Computed values

Formula, Space group, System, Theory, Remark, Result
monoclinic HfO2, #14, "nitrogen substituting for oxygen (N_O), 3-fold Hf-coordinated O site, mean distance 2.08 Å, total magnetic moment 1 μB for q = +4 and 0 μB for q = +3, metastable configuration for q = +4", r2SCAN, "it has rearranged away from the named sites; one charge is never the lowest (negative U); such barriers missed their lab check, and real ones can be far lower", "classical electron-capture energy barrier from the crossing of the configuration-coordinate curves, initial charge +4 2.04 eV"
gaseous CoH2F, -, name: fluorodihydridocobalt, r²SCAN-D4//ωB97X-D3(BJ), "not checked against measurements; the double hybrid and the other functionals disagree; a ground state's spin is unsure; a species has a lower, rearranged form", first vertical ionization energy 9.69 eV
cation-terminated In0.5Ga0.5As(001)/Al2O3 heterostructure, -, Ga atom (bonded to 3 As at 2.38 to 2.45 Å; 3.1 Å from the defect's centre; 3.1 Å into the In0.5Ga0.5As from the interface) at an As vacancy (charge +1; 4.8 Å into the In0.5Ga0.5As from the interface) in a stack, r²SCAN ΔSCF on HSE06 geometries, atoms' shifts narrowly missed their lab check; one small model of the interface; the alloy is an ordered stand-in, Ga 2p binding energy shift with respect to the same atom without the defect 0.63 eV
Sb adatom on a freestanding 2H-MoS2 monolayer, -, -, HSE06, "such sites, shapes and spins missed their lab check", Sb height above the top atomic layer in charge state 0 3.48 Å; Bader net charge on antimony in charge state 0 0.04 e; overall spin moment when the charge is -1 0.0 Bohr magnetons; shortest Sb–S interatomic distance at charge -1 2.31 Å; Sb height above the top atomic layer in charge state -1 2.34 Å; Bader net charge on antimony in charge state -1 0.07 e
in-layer S interstitial in free-standing GaS monolayer, -, -, HSE06, "such sites, shapes and spins missed their lab check", overall spin moment when the charge is +2 0.0 Bohr magnetons; overall spin moment when the charge is +1 1 Bohr magnetons; overall spin moment when the charge is 0 0.0 Bohr magnetons; overall spin moment when the charge is -1 1 Bohr magnetons; overall spin moment when the charge is -2 0.0 Bohr magnetons
bare Ru(0001), -, "TiCl4 adsorbed on a full inhibitor layer of aniline (bound by aniline → C6H6N* + ½ H2; 1.9 per nm²), 1.57 nm² cell", transition-state theory on optB88-vdW//r²SCAN+rVV10, not checked against measurements; with estimated vibrations, activation energy for molecular desorption from the Arrhenius equation at 250 °C 2.20 eV; log10 k_des (k_des in s⁻¹) for desorption of the intact molecule at 150 °C -8.7; log10 k_des (k_des in s⁻¹) for desorption of the intact molecule at 250 °C -3.7; log10 k_des (k_des in s⁻¹) for desorption of the intact molecule at 350 °C -0.3
polar orthorhombic HfO2 (space group 29) with cation-site Ca at 3.12% and compensating O vacancies on 1.56% of the O sublattice, -, "film orientation (111), +2% biaxial strain, Hf31CaO63 simulation cell, one quasi-random structure", r²SCAN+rVV10, -, density 10.033 g/cm3; effective polar vibrational mode frequency 285 cm-1
a-Ta2O5 with a surface OH coverage of 4.7 per nm², -, "reaction O-H* + MoCl5 → O-MoCl4* + HCl at a full inhibitor layer of butylphosphonic acid (bound by BuPO3H2 + OH* → PC4H10O3* + H2O; 4.7 per nm²), less one molecule per cell,, supercell area 1.27 nm², p_gas = 10 Pa", transition-state theory on rev-vdW-DF2//r²SCAN+rVV10, "not checked against measurements; from a constrained structure, not a true saddle; one patch of a glass that a learned potential made; the reference layer relaxed to a lower form; the slab has a lower form; with estimated vibrations", log10[k(400 °C)/s⁻¹] for the adsorbed precursor state reacting -4.6
low-density a-InGaZnO4 (ρ = 5.53 g/cm³), -, "Zn atom (bonded to 4 O at 1.95 to 1.99 Å), defect-free, melt-quenched sample 8", r²SCAN with semicore states, such values missed their lab check; a learned potential made the glass, nuclear quadrupole coupling constant C_Q of ⁶⁷Zn -14.7 MHz
gaseous SiF(OMe)2, -, name: fluorodimethoxosilicon, ωB97M-V//ωB97X-D3(BJ), -, Si 3s contribution to the orbital from which the electron is removed in vertical ionisation 31 %; Si 3p contribution to the orbital from which the electron is removed in vertical ionisation 29 %; O 2p contribution to the orbital from which the electron is removed in vertical ionisation 22 %; F 2p contribution to the orbital from which the electron is removed in vertical ionisation 6 %; ionized-orbital character not attributable to occupied free-atom shells (vertical ionization) 6 %; RMS radius of the orbital vacated by vertical ionization 1.6 Å
a shorted capacitor of tetragonal (P4mm) PbTiO3 (001) between SrO-ended SrRuO3(001) electrodes, -, "17 cation planes thick, ending in TiO2, cubic perovskite SrRuO3 strained to fit the film, abrupt single-domain model, with Sn in place of all the outermost cations at its top interface, polarized toward the top interface, at the interface that the polarization points away from", r²SCAN+rVV10, not checked against measurements, d_int (last cation plane of the film to first plane of the electrode) 2.00 Å; first-layer buckling of the electrode 0.13 Å; areal charge density σ of the nearer electrode half from Bader analysis 1.84 e/nm²; mean Bader charge q_Bader of the film's outermost O -1.29 e; max. height of film O above the film's terminating cation layer 0.15 Å
GaN, -, "copper substituting for gallium (Cu_Ga), lowest formation energy configuration for each q", DD-r²SCAN, not checked against measurements, "relaxation volume at charge +1, Fermi level at the top of the valence band 0.6 Å^3; ΔV_rel (q = +1, EF = EC) 6.6 Å^3; strain derivative of the defect formation energy, dE_f/dε, for biaxial tension in the (001) plane, q = +1, EF at the VBM -38 meV/%; dE_f/dε (uniaxial stress ∥ [100], tensile ε > 0, q = +1, EF = E_VBM) -13 meV/%"
4H-SiC, -, "nitrogen-nitrogen pair (N_C–N_i), 4H polytype, charge +1, spin 1/2, on the quasi-cubic site of C, about Cs symmetry, nucleus: C with 1 N at 1.38 Å and 2 Si at 1.80 Å, with the most spin", HSE06, -, ¹³C Fermi contact term a 64.8 MHz; axial component b of the carbon-13 hyperfine tensor (A∥ = a + 2b) 63.8 MHz; integrated spin magnetization in the atom's Voronoi volume 0.662 electrons; integrated s spin density inside the atomic PAW sphere 0.021 electrons; p-projected spin magnetization within the atom's PAW sphere 0.346 electrons
adsorbed SiH3SiH2 on the Mo–Si-terminated t-MoSi2(110) surface (t = tetragonal), -, -, rev-vdW-DF2, an adsorbate has partly split, net adsorbate charge (Bader partitioning of the electron density) -0.53 e; ΔΦ (after minus before adsorption) at one adsorbate per 1.25 nm² 0.00 eV; highest unscaled harmonic adsorbate frequency ω_max 2111 cm-1
bare Cu(100) surface, -, "ordered monolayer of the carboxylic acid C3H6O2 (R-COOH → RCOO* + ½ H2, R = ethyl), molecules packed at 5.26 per nm², 2 to a cell", rev-vdW-DF2, this kind of calculation missed its lab check, "monolayer thickness (top atom of the uncoated surface to top atom of the molecules, excluding H) 4.4 Å"
amorphous In-Ga-O with In:Ga = 1:1, -, "O atom (bonded to 3 In and 1 Ga; 3.72 Å from the defect) at interstitial H (charge -1; as a hydroxyl; nearest metals Ga at 2.6 Å, In at 2.6 Å, In at 2.6 Å, In at 2.7 Å and In at 3.2 Å)", r2SCAN, "such values missed their lab check; a learned potential made the glass; it may ionize in a larger cell; metals trap two of the electrons, and in HSE06 such forms are almost never as stable as charge +1", ¹⁷O quadrupolar coupling constant C_Q 2.30 MHz; η (EFG) 0.34
"shorted FeCAP made of (001)-oriented Pca21 Hf0.5Zr0.5O2 and (111)-oriented, titanium-terminated TiN electrodes", -, "8 cation planes thick, ordered alloy, rock-salt TiN strained to fit the film, abrupt single-domain model, polarization counted from cubic fluorite, with 1/2 F added for each outermost cation at its top interface, at the bottom electrode", spin-polarized r²SCAN+rVV10 on geometries relaxed without spin, the same calculation in r2SCAN+rVV10 missed its lab check; sensitive to spin; includes any change in the interface's bonding, electron barrier change ΔΦn upon polarization switching (away from the electrode minus toward it) 0.36 eV
a-Al2O3 with a surface OH coverage of 7.2 per nm², -, "reaction [C5H7O2]* + Ru(tmm)(CO)3 → [C5H7O2]Ru(tmm)(CO)2* + CO (Ru(tmm)(CO)3 = tricarbonyl(trimethylenemethane)ruthenium) at a full inhibitor layer of acetylacetone (enol) (bound by Hacac + OH* → C5H7O2* + H2O; 3.6 per nm²), 1.11 nm² surface unit cell", ωB97M-V//r²SCAN+rVV10, not checked against measurements; an unconfirmed saddle; one patch of a glass that a learned potential made; the slab has a lower form, apparent activation energy relative to the separated reactants 1.11 eV; ΔE‡ (from the adsorbed state) 1.76 eV
surface decomposition of CH3NH* to CH2NH* + H* on the Si termination of Mo5Si3(110), -, -, RPBE//rev-vdW-DF2, -, "intrinsic activation energy of the surface step, from the adsorbed reactant 1.77 eV"
cubic BAs, #216, "ruthenium substituting for boron (Ru_B), charge state +1, free-carrier scattering neglected, defect concentration 1 × 10²⁰ cm⁻³", r²SCAN + T-matrix and Boltzmann transport, this method missed its lab check on dopants that give free carriers, reduction in lattice thermal conductivity at room temperature 90 %; added lattice thermal resistivity Δ(1/κL) at room temperature 5.9 m K/kW
"layered hexagonal Ga0.75Sc0.25N doped with 2.08 cat% Gd, held flat", -, "fully relaxed, single Ga35Sc12GdN48 SQS", r²SCAN+rVV10, not checked against measurements, energy relative to the wurtzite phase 261.2 meV per formula unit
the gas-phase ion-pair formation e⁻ + SiMe3(OAc) → SiMe2(OAc)⁺ + CH3⁻ + e⁻, -, -, r²SCAN-D4//ωB97X-D3(BJ), not checked against measurements, thermodynamic threshold (T = 0 K) 9.09 eV
gas-phase reaction Rh(C5Me5)(chd) → Rh(C5Me5) + chd, -, "chd: 1,3-cyclohexadiene", a collision-limit estimate on r²SCAN-D4//PBE0-D3(BJ), not checked against measurements, "maximum possible log10 k∞ at 200 °C, k∞ in s⁻¹ -19.3; maximum possible log10 k∞ at 300 °C, k∞ in s⁻¹ -12.3; maximum possible log10 k∞ at 400 °C, k∞ in s⁻¹ -7.4"
(101) surface of α-cristobalite SiO2 with 4.9 NH2 groups per nm², -, "gain peak (mostly the symmetric N-H stretch of hydrogen-bonded NH2 bonded to Si) in the infrared difference spectrum (after less before, reacting groups only, field normal to the surface, 20 cm-1 line width) of the step N-H* + Hf(NEtMe)4 → N-Hf(NEtMe)3* + HNEtMe, 1.6 nm² supercell", r²SCAN+rVV10, not checked against measurements; one of several forms of this termination; the product may have lower forms, "IR intensity increase ΔI per cell, as one line of the same peak height 63 km/mol"
the gas-phase dissociative ionization e⁻ + SeHF → SeH + F⁺ + 2 e⁻, -, -, CCSD(T)//ωB97X-D3(BJ), not checked against measurements, thermodynamic threshold (T = 0 K) 20.60 eV
bare W(110), -, "bis(tert-butylimido)bis(dimethylamido)molybdenum adsorbed on a full inhibitor layer of butylphosphonic acid (bound by BuPO3H2 → PC4H10O3* + ½ H2; 5.4 per nm²), less one molecule per cell,, 1.48 nm² cell", r²SCAN+rVV10, the reference layer relaxed to a lower form, interatomic distance of the closest molecule–inhibitor hydrogen–hydrogen pair 2.19 Å; precursor Mo height above the top non-hydrogen atom of the undisturbed layer 3.6 Å; net QTAIM (Bader) charge of the adsorbed species 0.02 e
AlCl3 adsorbed on bare rutile SnO2(110), -, "coverage 0.78 per nm², intact", r²SCAN+rVV10, "not checked against measurements; partly dissociated, with a bond stretched by over 18%; depends on the slab's thickness; counts from the monomer, though the vapour can be largely dimers", adsorbate binding energy Eb (more negative = stronger binding) -3.47 eV
reaction Mo(CH2CHCH2)Cp(CO)2* → Mo(CH2CHCH2)Cp(CO)* + CO* on Mo(110) precovered with 2.9 CH2CHCH2 per nm², -, 1.75 nm² surface supercell, harmonic transition-state theory on rev-vdW-DF2, "this method missed its lab check on clean surfaces' barriers; the layer rearranges into a higher form than its reference, and a lower one may exist; an adsorbed state may be short-lived; the search may have missed a lower arrangement of the layer; only an estimate, as no saddle converged; may be too fast, as any rise to the separated fragments isn't counted", log10 of the forward rate coefficient in s⁻¹ at 200 °C 7.4; log10 of the forward rate coefficient in s⁻¹ at 300 °C 8.3; log10 of the forward rate coefficient in s⁻¹ at 400 °C 9.0
TiSi2, #70, "Si randomly substituted for Ti, defect-to-lattice-site ratio 2.9:100, corresponding to 9% of the titanium positions", r²SCAN on PBEsol geometries, -, approx. Ti share of PDOS(EF) 77 %; approx. Si share of PDOS(EF) 23 %
product adduct in the gas-phase ligand-exchange reaction of Ga(C2H5)3 with AlH3 to give GaH(C2H5)2 and AlH2(C2H5), -, singlet spin state, PBE0-D3(BJ)//ωB97X-D3(BJ), not checked against measurements, "H_rel (298 K, separated reactants as zero) -143.4 kJ mol⁻¹"
"MeNH2 adsorbed on Si(100)-(2×1), with one OH and one H on each dimer, and every OH on the same side of the row", -, "non-dissociative adsorption, θ = 0.85 nm⁻²", r²SCAN+rVV10, -, "E_def,surf 0.21 eV; adsorbate contribution to the deformation energy 0.01 eV; interaction energy of the deformed adsorbate and surface -1.03 eV; ΔEc,nl on adsorption (nonlocal dispersion term) -0.16 eV"
reaction Ti(CH3)2Cp2(g) + 3 Al(CH3)3(g) + 13/2 H2(g) → Al3Ti(s) + 2 CpH(g) + 11 CH4(g), -, -, optB88-vdW//rev-vdW-DF2, "this method missed its lab check, putting depositions too far uphill", electronic reaction energy ΔEr -6.41 eV; Gibbs free energy of reaction at 200 °C and 1 bar partial pressure of each gas -6.27 eV; Gibbs free energy of reaction at 300 °C and 1 bar partial pressure of each gas -6.44 eV; Gibbs free energy of reaction at 400 °C and 1 bar partial pressure of each gas -6.57 eV